DFT results

[DFT-LDA] GaBr2 [C2/m, No. 12], under 1.5 GPa pressure: mean electron effective mass = 0.28 m_e
[DFT (PBEsol)] TlFeF6 [R-3, No. 148]: mean electron effective mass = 1.31 m_e
[DFT (PBEsol)] Zn2Hf2GeO8 [C2/m, No. 12]: mean electron effective mass = 0.38 m_e
[r2SCAN meta-GGA] BiCuO2 [R-3m]: mean electron effective mass = 0.41 m_e
[rev-vdW-DF2] WMo3S2Te6 [Imm2], +1% biaxial strain in the (010) plane: mean electron effective mass = 0.64 m_e
[r2SCAN meta-GGA] Cd2Zn3Se3Te2 [R3m, No. 160], under 1 GPa pressure: mean electron effective mass = 0.10 m_e
[SCAN] Ag2SiSe3 [Cmc2_1, No. 36]: mean electron effective mass = 0.14 m_e
[r2SCAN meta-GGA] PbGeTeO6 [P-6c2, No. 188]: mean electron effective mass = 0.41 m_e
[WC] Sr3Sc2O6 [I4/mmm, No. 139]: mean electron effective mass = 1.32 m_e
[rev-vdW-DF2] Ga4Al4TeSe7 [P3m1, No. 156], -0.75% (0001) biaxial strain: mean electron effective mass = 0.52 m_e
[rev-vdW-DF2] In2ZrBr6 [R-3]: mean electron effective mass = 1.67 m_e
[HSE06+D3(BJ)] C4H4N6S2 [C2/c], at 2 GPa: mean electron effective mass = 4.35 m_e
[PBEsol+D3(BJ)] LaSH [P-6m2, No. 187], under 12 GPa pressure: mean electron effective mass = 0.33 m_e
[DFT (PBEsol)] MgInCl5 [Immm]: mean electron effective mass = 0.34 m_e
[EV93] C6H18SSi2 [C2/c, No. 15]: mean electron effective mass = 0.59 m_e
[r2SCAN meta-GGA] Cu2Sc2SiGeSe8 [C2]: mean electron effective mass = 1.15 m_e
[AK13] BeHg3S4 [P-43m]: mean electron effective mass = 0.21 m_e
[GLLB-SC] CdZn2HgSe4 [I-4, No. 82]: mean electron effective mass = 0.07 m_e
[r2SCAN meta-GGA] Cd2Si2Sb3P [C2, No. 5]: mean electron effective mass = 0.11 m_e
[r2SCAN meta-GGA] CaIrO3-type Al2O3 [Cmcm, No. 63], under 4.5 GPa pressure: mean electron effective mass = 0.38 m_e
[HSE06+D3] SO2 [Aea2]: mean electron effective mass = 2.77 m_e
[HSE06 hybrid DFT] ordered Ba0.5Sr0.5Cl2 [P4/mmm, No. 123], +0.8% (110) biaxial strain: mean electron effective mass = 0.47 m_e
[rVV10] C8H8N18O8 [P-1], +1% biaxial strain in the (001) plane (remark: doubtful): mean electron effective mass = 7.72 m_e
[DFT (PBEsol)] Zn2Sb2O7 [C2/m, No. 12], +2.4% strain applied along the [001] axis: mean electron effective mass = 0.26 m_e